Simulation summary

Compound, Space group, Case, Functional, Remark, Result
surface reaction H2O_ads → OH_ads + H_ads on Mo(110) with 1.8 × 10¹⁴ cm⁻² of preadsorbed CH2CHCHCH2, -, 1.12 nm² cell, harmonic transition-state theory on RPBE//rev-vdW-DF2, the layer has a lower arrangement that the search missed, "log10 kf(200 °C) in s⁻¹ 8.5; log10 kf(300 °C) in s⁻¹ 9.1; log10 kf(400 °C) in s⁻¹ 9.6; log10(k_rev/s⁻¹) at 300 °C, per site at unit coverages -0.9"
adsorbed CH on Al-terminated NiAl(100), -, -, r2SCAN+rVV10//rev-vdW-DF2, the same calculation in rev-vdW-DF2 missed its lab check, E_form using CH4 gas and H2 gas as references 0.72 eV
alpha-cristobalite SiO2 (101) surface carrying 4.9 × 10¹⁴ single silanols/cm², -, "band of the bend of CH bonded to two C and Ir (mixed with the Si-O stretch of OH bonded to Si; the 3rd highest in wavenumber of 5 such; one mode per cell) at the reacting site after the step O-H* + Ir(MeCp)(chd) → O-Ir(chd)* + MeCpH (chd = 1,3-cyclohexadiene), 1.6 nm² cell", rev-vdW-DF2, such values missed their lab check in r2SCAN+rVV10; the product may have lower forms, harmonic vibrational wavenumber ν̃ 952 1/cm
reaction Ni(dmap)2* → Ni(CH3N(CH3)CH2C(CH3)O)(dmap)* + H* on Ni/Si-terminated NiSi(111) precovered with 3.9 I per nm², -, "1.54 nm² cell, dmap: 1-dimethylamino-2-propoxide", RPBE//rev-vdW-DF2, the saddle has no imaginary mode on a rigid slab, "forward barrier Ea,fwd, referenced to the adsorbed reactant 2.30 eV"
gaseous SnH3(hmds), -, name: (bis(trimethylsilyl)amido)trihydridotin, ωB97M-V//ωB97X-D3(BJ), -, weight of Sn-centered 5p orbitals in the relaxed anion's excess-electron orbital 42 %; weight of Sn-centered 5s orbitals in the relaxed anion's excess-electron orbital 19 %; weight of H-centered 1s orbitals in the relaxed anion's excess-electron orbital 17 %; weight of N-centered 2p orbitals in the relaxed anion's excess-electron orbital 12 %; root-mean-square radius of the excess electron's orbital at the optimized anion geometry 2.2 Å
bare Pt(111), -, "C atom (in C2H6N; bonded to 3 H and N; one of 2 alike) of the adsorbed product of the step Ti(NMe2)4 → Ti(NMe2)3* + NMe2*, coverage 0.94 per nm²", r2SCAN on r2SCAN+rVV10 geometries, the program warned about the relaxation's electronic state; the product may have lower forms, "initial-state Bader charge of C (no core hole) 0.34 e; Bader charge on C in the core-hole state, including the charge of the hole -0.76 e; screening electrons gained by the adsorbate with the core hole (Bader count, which overstates charge transfer) 0.65; range of initial-state C 1s core-level shifts among like atoms (max − min) 0.10 eV"
germanium-I, -, "S_{Ge}–B_{Ge} pair, net spin 0 μB at charge +1 and 1 μB at charge 0", HISS, this method missed its lab check, trap level Et − Ev (0/+) 0.52 eV; trap depth Ec − Et (0/+) 0.54 eV
amorphous InGaZnO4 (cooled at 270 K/ps), -, "H atom (neighbours Ga at 1.76 Å (which has 5 O), In at 2.02 Å (5 O); nearest O at 2.46 and 2.56 Å) at an O vacancy with one H 3.6 Å away (charge -1; as H on metal; the missing O was bonded to 2 In and 1 Ga; the metals nearest to the vacant site are Zn at 1.5 Å, In at 1.9 Å, Zn at 2.1 Å, Zn at 2.6 Å and Ga at 3.0 Å)", r²SCAN, "such values missed their lab check, which had only other elements; a learned potential made the glass; metals trap two of the electrons, and in HSE06 such forms are almost never as stable as charge +1; includes a lasting rearrangement of the glass", ²H quadrupole coupling constant C_Q 0.060 MHz; EFG asymmetry parameter η 0.03
aluminum vacancy near the Al2O3/Al0.25Ga0.75N(0001) interface, -, "4.1 Å into the Al0.25Ga0.75N from interface 2, the N face, (000-1), of Al0.25Ga0.75N against Al2O3, at a site bonded to 4 N", r²SCAN, one site in one model; the same calculation in HSE06 missed its lab check, energy of the 0/-1 transition level relative to the valence-band edge of Al0.25Ga0.75N 1.04 eV; energy of the -1/-2 transition level relative to the valence-band edge of Al0.25Ga0.75N 1.51 eV; energy of the -2/-3 transition level relative to the valence-band edge of Al0.25Ga0.75N 1.94 eV
"H-terminated Si(100)-(2×1), one H per dimer atom", -, "etch step (*Si)SiBr3 + Br(g) → *Si• + SiBr4(g) (Br• breaking the last Si-Si back bond; once the site has reacted with 2 HBr), 1.18 nm² cell", r2SCAN+rVV10, this method missed its lab check on barriers; a barrierless path may exist; semilocal DFT tends to lower or remove radicals' barriers; the path was followed in a higher electronic state, "activation energy Ea, referenced to the adsorbed state 0.66 eV; reverse reaction barrier with the products still adsorbed 2.27 eV"
zinc blende ZnSe, -, "Se_{i} center, charge 0, atom: Zn with 4 Se at 2.42 to 2.49 Å, 2.5 Å from the defect", r2SCAN ΔSCF, "such values missed their lab check, which had only other elements", "binding-energy shift of the Zn 2p photoemission peak from its position in the defect-free material -0.09 eV; Zn 2p BE shift due to initial-state effects, relative to the perfect lattice -0.09 eV; final-state contribution to the Zn 2p core-level shift relative to the perfect crystal 0.00 eV"
outward diffusion of C at the Si/Ti-terminated TiSi(210) surface, -, "axes b < c < a, 1.0 C atoms/nm², from its most stable site up to 2.15 Å deep to that on the surface", rev-vdW-DF2, not checked against measurements; a host atom moved far off its site, overall activation barrier Ea (not ZPE-corrected) 0.96 eV; ΔZPE‡ 0.01 eV; frequency prefactor evaluated at 300 °C 4.2e+12 s⁻¹
non-crystalline In-Zn oxide of metal composition In:Zn = 1:3, -, "O atom (bonded to 1 In and 3 Zn; 2.96 Å from the defect) at interstitial H (charge -1; as H on metal; nearest metals Zn at 1.6 Å, Zn at 1.9 Å, In at 2.2 Å, Zn at 3.0 Å and Zn at 3.1 Å)", HSE06 on r2SCAN geometries, such values missed their lab check; a learned potential made the glass; usually not the lowest form at this charge, NQCC C_Q for ¹⁷O -4.17 MHz
beta-Ga2O3, C2/m, "Au on Ga's site, on the Ga site with 6 O neighbours at a mean 2.00 Å, net spin 1 μB at charge -1 and 0 μB at charge -2", HISS, "it has rearranged away from the named sites; one vibration describes it poorly; such barriers missed their lab check, and real ones can be far lower", "classical activation energy for electron capture at charge -1, from the CC diagram 0.30 eV; Marcus-theory energy barrier to electron capture, initial charge -1 0.12 eV"
Rh2Si, Pnma, "Co2Si-type structure, axes b < a < c, in shear on (010) along [001], other stresses relaxed", r²SCAN, -, shear stress (true) at 1.4% applied shear strain 1.35 GPa; shear stress (true) at 3.5% applied shear strain 3.32 GPa; shear stress (true) at 7% applied shear strain 6.28 GPa; shear stress (true) at 10.5% applied shear strain 8.42 GPa; shear stress (true) at 12.2% applied shear strain 9.01 GPa; shear stress (true) at 14% applied shear strain 9.04 GPa
iridium, "Fm-3m, cubic", "vacancy-mediated migration of Os, on Ir's site, paired with a vacancy of Ir", PBEsol on r2SCAN geometries, the same calculation in r2SCAN missed its lab check on differences between solutes, Q with thermal equilibrium vacancies 5.20 eV; diffusion activation energy at constant vacancy concentration 3.36 eV
the transition state of the gas-phase protolysis W(NH2)3Cl3 + NH3 → W(NH2)4Cl2 + HCl, -, "singlet path, step 1 of 2", ωB97X-V, -, hydrogen–chlorine distance for the bond that the reaction forms 2.11 Å; H–Cl Mayer BO (bond made in the reaction) 0.13
cyclo[C(CH3)(SiCl3)CHCHCHCH] adsorbed on Sc/Si-terminated ScSi(010) (axes c < a < b), -, -, detailed balance with unit sticking on optB88-vdW//rev-vdW-DF2, "the same calculation in rev-vdW-DF2 missed its lab check on binding energies; some starts fell apart, so it may be short-lived", log₁₀ of the desorption rate coefficient in s⁻¹ at 200 °C 1.4; log₁₀ of the desorption rate coefficient in s⁻¹ at 300 °C 4.3; log₁₀ of the desorption rate coefficient in s⁻¹ at 400 °C 6.4
amorphous oxide with a metal composition of In:Ga:Zn = 1:4:1, -, "In atom (neighbours O at 2.08, 2.16, 2.20, 2.34 and 2.43 Å; H at 1.84 Å; nearest metal Ga at 3.19 Å; 1.84 Å from the defect) at an O vacancy holding one H (charge -1; as H on metal; the missing O was bonded to 1 In, 2 Ga and 1 Zn; nearest metals Zn at 2.1 Å, In at 2.2 Å, Ga at 2.2 Å, Ga at 2.8 Å and Zn at 3.1 Å)", r²SCAN, "such values missed their lab check, which had only other elements; a learned potential made the glass; it may ionize in a larger cell; metals trap two of the electrons, and in HSE06 such forms are almost never as stable as charge +1", ¹¹⁵In quadrupole coupling C_Q (eQV_zz/h) 339 MHz; EFG asymmetry parameter η 0.27
argutite (germanium dioxide), -, "V_{Ge}–Zr_{Ge} pair, in the lowest form on its migration path", r²SCAN, a rival form or path lies close; not checked against measurements, "min eig(Pij), elastic dipole tensor, q = -4, EF − E_VBM = 0 (positive for expansion) 21.3 eV; median eigenvalue of Pij for q = -4 and EF = Ev (positive = lattice expansion) 33.6 eV; largest elastic dipole eigenvalue at charge -4, Fermi energy at the valence-band maximum (positive if the lattice expands) 36.6 eV"
non-crystalline Ga-Zn oxide of metal composition Ga:Zn = 5:1, -, "O atom (bonded to 2 Ga and 1 Zn; 3.98 Å from the defect) at an O vacancy (charge 0; the missing O was bonded to 3 Ga; nearest metals Ga at 1.5 Å, Ga at 1.7 Å, Ga at 2.4 Å, Ga at 3.1 Å and Ga at 3.4 Å)", LAK on r2SCAN geometries, "such values missed their lab check; a learned potential made the glass; the sign means little, as η is near 1", NQCC C_Q for ¹⁷O -4.93 MHz
"Al2O3(1-102) (α phase, clean surface)", -, "O atom (in C5H7O2; bonded to C, and to Al of the surface; accepting an H bond from O; one of 2 alike) of reacted acetylacetone (enol) (split into C5H7O2 (on Al) and H (on O)), coverage 0.82 per nm²", PBEsol ΔSCF on r2SCAN+rVV10 geometries, other products may be lower, "O 1s core ionization energy (relative to the vacuum level of the surface with no adsorbate, calibrated using one experimental peak) 537.05 eV; XPS chemical shift of O 1s from the substrate component 0.93 eV"
reaction Al(CH3CH(CH2)CH3)(CH3O)* → Al(CH3CH(CH2)CH3)* + CH3O* on Al-terminated D023-ZrAl3(110), -, -, rev-vdW-DF2, this method missed its lab check, "forward barrier Ea,fwd, referenced to the adsorbed reactant 0.61 eV"
the reaction Si2H6* → SiH3SiH2* + H* on Si-terminated NbSi2(10-12) precovered with 5.2 I per nm², -, 1.53 nm² cell, RPBE//rev-vdW-DF2, "the layer rearranges into a higher form than its reference, and a lower one may exist; any barrier to entering the layer is left out; no saddle, as the path falls straight to the products", "Ea,app along the proposed path (gas-phase reactant as reference) 0.49 eV"
bare Cu(111), -, "one impact of a neutral 25 eV Xe atom, incident along the normal, on a line that passes 0.71 Å from Cu at the top and 1.90 Å from Cu at the top, slab at 0 K, depths below the host's highest atom, negative above it", r2SCAN molecular dynamics, "one trajectory, not a mean", potential energy change at 520.6 fs 5.61 eV
surface reaction cod* + O* → cyclo[CCH2CH2CHCHCH2CH2CH]* + OH* on the (100) facet of Rh, -, "cod: 1,5-cyclooctadiene", r2SCAN+rVV10//rev-vdW-DF2, not checked against measurements, "surface reaction energy ΔE, each adsorbate in its own cell -0.50 eV"
"Y- and Cl-doped o-ZrO2 (Pca2₁), Y on 3.12% of cation sites and Cl on 1.56% of anion sites", -, "stress-free, one quasi-random Zr31YO63Cl cell, uniform polarization reversal with oxygen crossing the cation planes, through Pbcm", HSE06 on r2SCAN+rVV10 geometries, -, calculated VBM–CBM gap (at the transition state) 5.4 eV
free-standing rock-salt (Fm-3m) GaN(110) slab with 10 cation layers, -, "2×2 cell, with 3 H2O taken up on each face per 50 Å² cell", r2SCAN+rVV10, not checked against measurements; the film's outer layers changed phase; sensitive to the arrangement of H, absolute electrostatic potential energy difference between the vacuum regions on either side of the slab 0.01 eV
clean (100) facet of the cubic polymorph of TaN (distorted structure), -, "surface Ta atom (bonded to 5 N, and to N of the adsorbate; 0.6 Å below the adsorbate-free surface's top heavy atom) beside intact adsorbed pyrrole, coverage 0.65 per nm²", PBEsol ΔSCF on r2SCAN+rVV10 geometries, "its lab check passed, but had no case like this; the thin slab distorts; the surface is metastable, as it has a lower form; the slab is probably too thin, so it may be 0.4 eV off", XPS chemical shift of Ta 4f7/2 from the substrate component -0.20 eV
Pt at the coincidence interface of Cu(111) with Ti-terminated TiN(111), -, "substituting on the most open Cu site, one solute atom per 0.66 nm², matched at 4:3 surface cells, rotated by 30°, TiN strained by -2.4% and -2.4%", r²SCAN, "not checked against measurements; an idealized interface, with no sites tried inside the TiN", "ΔE_seg (bulk Cu substitutional reference, negative = exothermic segregation) -0.48 eV"
hafnium carbide, "Fm-3m, cubic", "vacancy-mediated migration of Mn, on Hf's site, paired with a vacancy of Hf", r²SCAN, not checked against measurements, "vacancy–solute binding energy, positive for attraction 0.98 eV"
non-crystalline Ga-Zn oxide of metal composition Ga:Zn = 2:1, -, O atom (of those within 4 Å) whose 1s level changes most at an O vacancy (charge 0), LAK on r2SCAN geometries, such values missed their lab check; a learned potential made the glass; some sites include a lasting rearrangement of the glass, mean abs(C_Q) of ¹⁷O over 32 sites 4.67 MHz; lowest absolute value of C_Q(¹⁷O) across 32 sites 1.97 MHz; largest absolute ¹⁷O NQCC (C_Q) of 32 oxygen sites 6.71 MHz; standard deviation (1σ) of the magnitude of the ¹⁷O quadrupolar coupling constant C_Q over 32 sites 1.03 MHz; site-averaged magnitude of C_Q for ¹⁷O coordinated to 2 Ga and 1 Zn (11 sites) 5.03 MHz; mean absolute value of C_Q(O-17) over the 13 sites bonded to 3 Ga 4.91 MHz